## cubic Fr₂PdH₆ (Fm3̄m), neutral H self-interstitial, 36-atom cell, from the pure elements
MS0 results
remark: doubtful: it includes the strain energy of another functional's geometry
formation enthalpy: 2.2 eV

## rhombohedral CuGaSi₂O₆ (R3), neutral Ga-on-Cu antisite, 40-atom cell, from the pure elements
PBEsol+D3(BJ) results
remark: doubtful: it includes the strain energy of another functional's geometry
formation enthalpy: 1.3 eV

## monoclinic Au₃GaAl₂ (P2₁/m), neutral Al self-interstitial, 24-atom cell, from the pure elements
r2SCAN+D3(BJ)-ATM results
formation enthalpy: 1.4 eV

## Zr2Co2Au (P4/mbm), neutral Co-on-Zr antisite, 30-atom cell, from the pure elements
hybrid DFT (HSE06) results
remark: doubtful: it includes the strain energy of another functional's geometry
formation enthalpy: -5.5 eV

## hexagonal MgZr₃C₂ (P6₃/mmc), neutral Ar interstitial, 36-atom cell, from the pure elements
DFT (r2SCAN) results
formation enthalpy: 3.4 eV

## rhombohedral Pt₂NiCuAl₂ (R3m), neutral Cu vacancy defect, 24-atom cell, from the pure elements
r2SCAN+SOC results
remark: doubtful: it includes the strain energy of another functional's geometry
formation enthalpy: 0.9 eV

## Co3Pd2Ni5 (Cm), neutral Pd vacancy (next to 2 Co, 6 Ni and 5 Pd), 30-atom cell, from the pure elements
DFT-PBEsol results
formation enthalpy: 1.7 eV

## FeCo3 (P4/nmm), neutral Fe vacancy, 32-atom cell, Fe-rich
PET-OMat-S (machine-learned potential) results
formation enthalpy: 1.6 eV